CH3C(C)CHC(C)CH2(a) → CH3C(C)CHC(C)CH(a) + H(a) on the Ru(0001) facet by optB88-vdW//rev-vdW-DF2 (remark: the same calculation in rev-vdW-DF2 missed its lab check) → energy barrier for the surface reaction from the adsorbed initial state 0.82 eV